First-principles data

compound & space group & theory & remark & heat of formation [eV per atom] \\
\hline
K2TlLi3I3Br3 & Cm & GGA-PBE & doubtful: it includes the strain energy of another functional's geometry & -1.38 \\
KBiO3 & R-3 & MACE-MPA-0 (machine-learned potential) & - & -1.35 \\
Mn9Cu3C2N & P-3m1 & GGA-PBEsol & - & -0.01 \\
AgCuIn4 & I422 & GGA-PBE & - & -0.01 \\
In5AlN2Sb4 & Pm & PBE+D3 & - & 0.08 \\
TaVO5 & Pnma & r²SCAN & - & -2.86 \\
Ru2Co2Pt3Ge2Si2 & P3m1 & GGA-PBEsol & - & -0.22 \\
Mg4Te3S & Pm-3m & GGA-PBEsol & - & -0.90 \\